First-principles data

crystal & space group & system & theory & remark & result \\
\hline
BAlAsSb & R3m & - & r2SCAN & doubtful: it includes the strain energy of another functional's geometry & enthalpy of formation -0.1 eV per atom \\
MnCoFe$_2$ & P4/mmm, no. 123 & - & PBEsol & doubtful & calculated bandgap energy 0.0 eV \\
Al1 Ga1 In2 Sb4 & P1 & - & PBE & - & crystallographic density D$_x$ 5.084 g/cm^3; mean NN distance 2.740 angstrom; lattice parameter a 7.874 angstrom; cell length b 7.876 angstrom; c-axis lattice parameter 10.16 angstrom \\
orthorhombic ClI₂PSb₂ & #26 & using the Sb₂AsClI₂ cell parameters & LDA & - & m$_e$* 0.45 m_0 \\
MoTiLi$_2$O$_6$ & R-3, no. 148 & - & SevenNet-l3i5 (machine-learned potential) & without LO-TO splitting & maximum zone-center phonon frequency (no LO-TO splitting) 821 cm^-1 \\
C$_5$Si & P3m1, no. 156 & (0001) in-plane biaxial strain of +1.5% & PBEsol & - & lowest zone-center optical phonon frequency (negative if imaginary) 278.8 cm^-1; average high-frequency dielectric constant 6.938; direction-averaged n(0) 2.634; birefringence (n$_e$ − n$_o$) -0.054 \\
VGeSi & F222, no. 22 & (010) in-plane biaxial strain of +1.6% & LDA & - & density of states within about 0.2 eV of the Fermi energy 0.653 states/eV per atom; total energy per atom referenced to zero strain 8.935 meV/atom; average in-plane normal stress (+ tensile, − compressive) 6.504 GPa \\
4H-stannic sulfide & - & - & PBEsol+D3(BJ) & - & average volume per atom 21 A^3/atom \\
diamond-cubic Ge & Fd-3m & - & SCAN & - & calculated bandgap energy 0.2 eV \\
Ni$_4$GeSi$_3$ & R3, no. 146 & - & PET-OMat-S (machine-learned potential) & - & enthalpy of formation -0.3 eV per atom \\
B$_2$AlP$_2$As & P3m1, no. 156 & +2.4% uniaxial strain parallel to [0001] & TPSS & - & calculated bandgap energy 0.4 eV \\
ZrTiSi$_2$O$_8$ & I-4m2, no. 119 & lattice parameters set to HfZrSi$_2$O$_8$ values & PBEsol & - & calculated minimum direct band gap 2.492 eV \\